DFT results

When a defect pair of the H interstitial and an O self-interstitial in ZnGaInO4 (No. 10) (with its cations ordered, net spin 1 μB at charge 0 and 0 μB at charge -1) is calculated with HISS + one-dimensional multiphonon theory with HSE06 coupling (remark: one charge is never the lowest (negative U); the carrier changes its orbital on the way; one vibration describes it poorly; such values missed their lab check badly, and real capture can be far faster), the direct MPE electron capture cross section at 300 K (initial charge 0) is 1.5e-15 cm².
We ran r²SCAN+rVV10 on a surface O atom (bonded to O and Si; 0.7 Å below the adsorbate-free surface's top heavy atom; one of 2 alike) beside reacted F2 (split into 2 × F (on Si)) on dried amorphous SiO2, with strained, exposed Si and 1.4 free OH per nm² (coverage 0.69 per nm²) (remark: one small patch, and a learned potential made the glass; the surface is metastable, as it has a lower form; other products may be lower) and found that its d(O–O) is 1.48 Å and its d_O-Si is 1.66 Å.
When the reaction PH3 → PH2* + H* (with the H going to the surface's O) on amorphous HfO2 film surface with an areal OH density of 6.7/nm² (1.19 nm² cell) is calculated with HSE06-D3(BJ)//r²SCAN+rVV10 (remark: r2SCAN+rVV10 missed its lab check on barriers; one patch of a glass that a learned potential made; other bonds change too), the activation barrier from the adsorbed state is 0.86 eV and the apparent barrier (transition state vs. separated reactants) is 0.16 eV.
When the reaction HfCp(NMe2)3 → C11H22HfN3* + H* (by C-H scission; HfCp(NMe2)3 = (cyclopentadienyl)tris(dimethylamido)hafnium) at a full inhibitor layer of iodoethane (bound by EtI → C2H4* + I* + ½ H2; 2.5 per nm²) on clean Ru(0001) surface (1.57 nm² cell) is calculated with r²SCAN+rVV10 (remark: not checked against measurements; a product has no bond to the surface, and might desorb), the final-state energy with products adsorbed, relative to reactants at infinite separation is -0.35 eV.
We ran r2SCAN on the recoil ejection of F from the surface of dimerized Si(100) (2×1) carrying 3.4 F atoms/nm² on former H sites of an adlayer of one H per dimer atom (kick along the outward normal to the F atom, which has 1 F-Si bond to the surface and is outermost, 1.18 nm² cell at 0 K) (remark: Bader's method divides the host's own bonds unreliably) and found that its average QTAIM charge of the Si atoms directly bonded to it before the impulse is 0.78 e.
When a Ti atom (bonded to 4 Cl, and to O of the surface) of intact adsorbed TiCl4 on TiN(111), with a full layer of O in the places of the next N, and H on one O in three (coverage 1.08 per nm²) is calculated with r²SCAN ΔSCF on r²SCAN+rVV10 geometries (remark: not checked against measurements; an idealized termination; less sure for a transition metal in a compound), the ΔBE(Ti 2p3/2) vs. Ti bonded to 4 Cl in gas-phase TiCl4, after adding the work function Φ of the adsorbate-free surface is -5.30 eV, the initial-state contribution to ΔCEBE(Ti 2p3/2) w.r.t. Ti bonded to 4 Cl in an isolated TiCl4 molecule, with the work function φ of the adsorbate-free slab added is -1.56 eV and the Ti 2p3/2 binding-energy shift due to final-state effects, relative to titanium bonded to 4 chlorine atoms in gaseous TiCl4, after adding the work function of the surface without adsorbates is -3.74 eV.
We ran r²SCAN+rVV10//rev-vdW-DF2 on MoOCp adsorbed on Mo(110) (remark: the same calculation in rev-vdW-DF2 missed its lab check) and found that its ΔE_form (ref. Mo(s), CH4(g), H2O(g), H2(g)) is 3.42 eV.
We ran rev-vdW-DF2 on an ordered monolayer of the carboxylic acid C12H25NO2 (R-COOH → RCOO* + ½ H2, R = 11-aminoundecyl) on bare Cu(111) surface (5.21 molecules per nm², 2 per cell) and found that its N_gauche in the tails is 0 per cell, its mean molecule–substrate bond count is 2 per molecule and its avg. bond length, adsorbate O to substrate Cu is 2.00 Å.
When the gas-phase reaction BiBr3 + H2O → BiBr2(OH) + HBr is calculated with CCSD(T)//ωB97M-V (remark: not checked against measurements; the saddle lies below the separated products; the barrier from the reactants' complex may be much higher), the enthalpy of activation at 298 K (one step, relative to separated reactants) is 56.7 kJ/mol.